{"formula": "RuNb", "sg": "Pmmn", "xc": "HSE06", "remark": "doubtful: it includes the strain energy of another functional's geometry", "formation energy [eV/atom]": 0.0}
{"formula": "WMo3SSe7", "sg": "P3m1", "xc": "HSE06+D3(BJ)", "remark": "doubtful: it includes the strain energy of another functional's geometry", "formation energy [eV/atom]": -0.7}
{"formula": "Al2GaP2As", "sg": "I-4m2", "xc": "LDA", "remark": "doubtful: it includes the strain energy of another functional's geometry", "formation energy [eV/atom]": -0.5}
{"formula": "VMoC", "sg": "Cmmm", "xc": "PBEsol", "formation energy [eV/atom]": -0.3}
{"formula": "CsH2I", "sg": "Pmmn", "xc": "WC", "formation energy [eV/atom]": -0.8}
{"formula": "Sn2Zn2HgTe5", "sg": "Imm2", "xc": "r²SCAN+SOC", "remark": "doubtful: it includes the strain energy of another functional's geometry", "formation energy [eV/atom]": -0.2}
{"formula": "V3Si5Ge", "sg": "C2", "xc": "optB88-vdW", "remark": "doubtful: it includes the strain energy of another functional's geometry", "formation energy [eV/atom]": -0.3}
{"formula": "GaHg2CuSeS3", "sg": "P1", "xc": "HSE06", "remark": "doubtful: it includes the strain energy of another functional's geometry", "formation energy [eV/atom]": -0.5}
{"formula": "Pt2Rb3KH4", "sg": "P-4m2", "xc": "r²SCAN+D3(BJ)-ATM", "formation energy [eV/atom]": -0.4}
{"formula": "Sc5LaN6", "sg": "P-3m1", "xc": "r2SCAN", "formation energy [eV/atom]": -2.0}
{"formula": "VPO5", "sg": "P4/nmm", "xc": "vdW-DF2", "formation energy [eV/atom]": -2.3, "measured": "VPO5 (phase not stated): formation enthalpy = -1658.5 kJ/mol (298 K)"}
{"formula": "Pb3Sn2Se2Te3", "sg": "R3m", "xc": "SG4", "formation energy [eV/atom]": -0.4}
{"formula": "ZnAl2SnO6", "sg": "R3", "xc": "PBEsol", "formation energy [eV/atom]": -2.3}
{"formula": "Al2Ti6C", "sg": "P-62m", "xc": "r²SCAN+SOC", "formation energy [eV/atom]": -0.4}
{"formula": "Rh5Al3", "sg": "Cmmm", "xc": "r²SCAN+SOC", "remark": "doubtful: it includes the strain energy of another functional's geometry", "formation energy [eV/atom]": -0.8}
{"formula": "Pt4Ti4Ge3Si", "sg": "Amm2", "xc": "WC", "remark": "doubtful: it includes the strain energy of another functional's geometry", "formation energy [eV/atom]": -0.9}